Calculated properties

According to AM05, ordered LaZn$_{0.5}$Hg$_{2.5}$Si (#38) (remark: doubtful: it includes the strain energy of another functional's geometry) has an energy of mixing ΔE$_{mix}$ (reference states: LaZn$_3$Si and LaHg$_3$Si, both in space group I4mm) of -6.510 meV/atom.